Hf2S7SeSn2 [Pm], neutral S monovacancy (site 7 of 7), 24-atom simulation cell, with respect to the elemental phases by r2SCAN (remark: doubtful: it includes the strain energy of another functional's geometry) → formation energy E_f 2.22 eV
LaRu2Sb2 [P4/nmm], neutral La monovacancy, 30-atom simulation cell, with respect to the elemental phases by rMS-RPBEl (remark: doubtful: it includes the strain energy of another functional's geometry) → formation energy E_f 4.64 eV